Simulation summary

HSE12s run on ScZr2Ni2(100) slab [P4/mbm], 14.5 Å film (remark: doubtful: it includes the strain energy of another functional's geometry) finished: specific surface energy = 1.61 J/m²
DFT (r2SCAN) run on InGa4PAs4 [R3m] finished: directionally averaged hole effective mass (harmonic mean) = 0.152 m0
DFT (r2SCAN) run on ordered In0.75Al0.25As [R-3m], neutral point defect Al_In (site 1 of 2), 32-atom cell finished: DOS near E_F (about ±0.4 eV) = 0.441 states/eV per atom
optB88-vdW run on Ag2CrBr6 [R-3], nanosheet, 1 layer (remark: doubtful) finished: ΔH_f = -0.77 eV atom⁻¹
DFT (PBEsol) run on V3W3Mo2(100) slab [Immm], 6.1 Å film (remark: doubtful: the cells may differ in a second way, such as a distortion that only some of them made, so their differences needn't come from the stated change) finished: DOS near E_F (about ±0.2 eV) = 1.029 states/eV per atom
hybrid DFT (HSE06) run on ordered Mg0.25Hg0.75Te(11-20) slab [R3m], 9.2 Å film finished: conduction band minimum below the vacuum level = 3.92 eV
optB88-vdW run on SrMg9Y2 [C2/m], point defect Pb_Mg (site 2 of 3), 1 in 27 (remark: doubtful: it includes the strain energy of another functional's geometry) finished: ΔE_sub = -0.40 eV
HISS+SOC run on Nb2Au(100) slab [P4/nmm], 6.7 Å film finished: DOS near E_F (about ±0.2 eV) = 0.607 states/eV per atom
PET-OMat-S (machine-learned potential) run on cubic elpasolite Cs2KInCl6 finished: volume per atom = 34.7 Å3/atom
rVV10 run on TaW3S7Se [Cm], point defect Br_S (site 2 of 7), 1 in 14 (remark: doubtful: the average over energy may be far from the value at the Fermi level itself, and can even change the other way) finished: DOS near E_F (about ±0.4 eV) = 0.255 states/eV per atom
SOGGA run on LiMnO2 [Fddd], neutral point defect V_O, 32-atom cell, from the pure elements (remark: doubtful: it includes the strain energy of another functional's geometry) finished: energy of formation = 4.14 eV
HSE06+D3(BJ) run on TiSn2TaS8 [P2/m], nanosheet, 2 layers (remark: doubtful) finished: work function φ = 5.72 eV
DFT (PBEsol) run on Cr3GaC2 [P63/mmc], point defect Sb_Cr (6-fold site), 1 in 24 (remark: doubtful) finished: DOS near E_F (about ±0.4 eV) = 0.916 states/eV per atom, spin polarisation near the Fermi level = 8.02 %, net magnetic moment of the simulation cell (spin only) = 9.153 μ_B, maximum site-projected spin moment = 0.937 μ_B
DFT (PBEsol) run on Ca3ZnAl3Ge2 [P-62m] finished: DOS near E_F (about ±0.2 eV) = 0.347 states/eV per atom, arithmetic mean of the Voigt and Reuss shear moduli = 43.25 GPa, Young's modulus (Voigt–Reuss–Hill average) = 105.0 GPa, stiffness matrix element C11 = 108.3 GPa, stiffness matrix element C12 = 41.09 GPa, stiffness matrix element C13 = 33.69 GPa
r2SCAN+D4 run on Ga3Al2N2P3 [I-4m2], neutral point defect N_P (next to 4 Ga), 50-atom cell, from the pure elements finished: energy of formation = -0.20 eV
HISS run on La2NiRuO6 [P21/c], (010) surface, 8.5 Å film (remark: doubtful: it includes the strain energy of another functional's geometry) finished: specific surface energy = 1.42 J/m²